Computed values

Q: What does r2SCAN+rVV10 give for a V atom (in C6H14O3V; bonded to 3 O, and to N of the surface) of the adsorbed product of the step N-H* + VO(OiPr)3 → N-VO(OiPr)2* + iPrOH on Si$_3$N$_4$(0001) (β phase, NH$_2$: 6.0 nm⁻², NH: 6.0 nm⁻²) (coverage 0.67 per nm²) (remark: the product may have lower forms)?
A: The shortest bond length V-O is 1.58 Å, the longest bond length V-O is 1.78 Å, the bond length V-N (to the surface) is 1.83 Å and the height above the adsorbate-free surface's top heavy atom is 1.7 Å.